1. the 180° domain wall on (010) in polar orthorhombic (Pca21) HfO2, with the tetragonal pattern kept and the polar layers in register, strained across the polar axis by +3% along a and 0% along b: LDA on r2SCAN+rVV10 geometries (remark: not checked against measurements) DW energy 394.9 mJ/m²